DFT results

According to HISS, ordered Sc0.625In0.375N (No. 42) has a theoretical largest eigenvalue gap in the neighborhood of the Fermi level of 3.089 eV and a theoretical energy separation between the highest filled and lowest empty states of 3.089 eV.
According to GGA-PBEsol, As substituting for P in a sheet of NaAlP2Se6 (7.14% As) has an electron affinity of 4.14 eV.
According to r²SCAN, selenium-site antimony (Sb_{Se}) in a sheet of CdPSe2S (1 of 12 replaced) has a lattice parameter a of 6.375 Å, a b-axis lattice constant of 11.37 Å, a z_max − z_min of the atomic positions of 3.950 Å, a mean separation between the doped site and its nearest neighbour (NN) of 2.498 Å and an areal strain based on area per atom of 0.279 %.
According to sX-LDA, Ga2NAs (No. 26) has a near-Fermi-level density of states (DOS, window half-width ≈ 0.4 eV) of 0.030 states/eV per atom.
According to HISS, the (010) surface of ZrTiGe2O8 (Cmm2) (9.8 Å film) has a theoretical bandgap of 3.71 eV.
At the GGA-PBEsol level, Cd substituting for Ir in NbIr (P4/mmm) (1 in 16) shows a near-Fermi-level density of states (DOS, window half-width ≈ 0.4 eV) of 0.763 states/eV per atom.
At the LDA level, a (111) film of K2VBr6 (about 12 Å thick (on the ordered crystal's own axes)) shows a near-Fermi-level density of states (DOS, window half-width ≈ 0.2 eV) of 0.721 states/eV per atom, a near-E_F spin polarization of 100 % and a largest on-site spin moment of 1.203 Bohr magnetons.
According to r²SCAN, MnFe3Co2SnSi (No. 115) has a near-Fermi-level density of states (DOS, window half-width ≈ 0.4 eV) of 0.722 states/eV per atom, a near-E_F spin polarization of -8.49 % and a largest on-site spin moment of 2.905 Bohr magnetons.
At the MACE-MPA-0 (machine-learned potential) level, a neutral sodium vacancy (V_{Na}) in CsKNa2Te2 (No. 99) (24-atom host supercell, chemical potentials taken from the elemental phases) shows a ΔE_f of 1.60 eV.
According to GGA-PBEsol, a neutral O interstitial in In7AlN8 (P3m1) (48-atom cell, from the pure elements) has a ΔE_f of -1.05 eV.
At the HSE06 level, a neutral silicon vacancy (V_{Si}) (site 5 of 5) in Si4C (No. 44) (C-rich environment, 30 atoms per supercell) (remark: doubtful: it includes the strain energy of another functional's geometry) shows a ΔE_f of 2.98 eV.
At the HSE06 level, K2CuIrH6 (11-20) (No. 164) (t_film = 5.6 Å) shows a theoretical bandgap of 2.75 eV.
According to r²SCAN, mercury-site bismuth (Bi_{Hg}) (site 2 of 2) in MgHgZnS3 (No. 156) (1 of 8 replaced) has a lattice parameter a of 3.990 Å, a cell length c of 20.05 Å, an average distance from the impurity site to the 4 nearest atoms of 2.715 Å and an atomic volume change ΔΩ/Ω_0 of 1.727 %.
According to r²SCAN, K5CoPoO2 (No. 123) has a lattice parameter a of 5.446 Å and a cell length c of 8.915 Å.
According to LDA, tin-site antimony (Sb_{Sn}) (next to 2 Ge and 2 Sn) in ordered Sn0.375Si0.125Ge0.5 (No. 25) (1 of 12 replaced) (remark: doubtful: it includes the strain energy of another functional's geometry) has a substitutional energy of 0.46 eV.
At the r2SCAN+SOC level, barium-site strontium (Sr_{Ba}) in BaRh2Zn2 (No. 139) (1 of 5 replaced) (remark: doubtful: it includes the strain energy of another functional's geometry) shows a substitutional energy of -0.22 eV.